DFT results

Compound & Case & Functional & Remark & Result \\
\hline
surface-chlorinated (-111)-oriented monoclinic HfO2 carrying 2.3 terminally bound and 6.9 bridge-bonded Cl per nm² & reaction Mo(PhEt)2 → Mo(PhEt)* + PhEt (Mo(PhEt)2 = bis(ethylbenzene)molybdenum), 1.31 nm² slab cell, gas phase at 10 Pa & transition-state theory on HSE06-D3(BJ)//r²SCAN+rVV10 & r2SCAN+rVV10 missed its lab check on sticking probabilities; a lower path may exist; a spin crossing wasn't calculated; includes the strain of a crowded layer; the saddle may be that of another motion & base-10 logarithm of the reverse rate coefficient in s⁻¹ at 250 °C 6.0; log10 of the reactive sticking coefficient at 250 °C -11.6 \\
SiOCH, modeled as methylated amorphous SiO2 with 2.8 Si-CH3 and 1.4 OH per nm² & trihydrido(trimethylamine)aluminium adsorbed on a full inhibitor layer of (dimethylamino)trimethylsilane (bound by SiMe3(NMe2) + H* → SiC3H9* + C2H7N; 0.7 per nm²), lateral cell area: 1.45 nm² & r²SCAN+rVV10 & not checked against measurements; one patch of a glass that a learned potential made; the slab may have a lower form & adsorption energy for molecular (undissociated) adsorption, negative if favourable -0.53 eV \\